Compound & Case & Theory & Remark & Shortest bond length Hf-N [Å] & Longest bond length Hf-N [Å] & Shortest bond length Hf-O (to the surface) [Å] & Longest bond length Hf-O (to the surface) [Å] & Height above the adsorbate-free surface's top heavy atom [Å] \\
\hline
hydroxylated monoclinic HfO2(001), with 7.6 bridging OH per nm² & Hf atom (in C6H16HfN2; bonded to 2 N, and to 3 O of the surface) of the adsorbed product of the step O-H* + O-Hf(NEtMe)3* → (O)2Hf(NEtMe)2* + HNEtMe (earlier: Hf(NEtMe)4 binds at O-H and loses NEtMe as HNEtMe), coverage 0.95 per nm² & r2SCAN+rVV10 & the product may have lower forms & 2.04 & 2.22 & 1.98 & 2.04 & 0.9 \\